With DFT (r2SCAN), we obtain for Mg₄YAg(001) surface in #51 (15.3 Å film) a work function of 3.36 eV.